Computed values

hybrid DFT (HSE06) predicts that the Si_C defect near the SiO2/4H-SiC interface, polar-face model 3 (SiC side of interface 1 between Si-face 4H-SiC(0001) and SiO2, depth 6.4 Å, site with bonds to 4 Si) (remark: one site in one model; one charge is only metastable; this method missed its lab check) has a (+2/+1) charge transition level above the VBM of 4H-SiC of -0.20 eV, a +2/+1 charge-transition level with respect to the 4H-SiC CBM, positive below it of 3.34 eV, a (+2/+1) charge transition level above the a-SiO2 VBM of 2.23 eV and a (+2/+1) charge transition level below the CBM of amorphous SiO2 of 5.24 eV.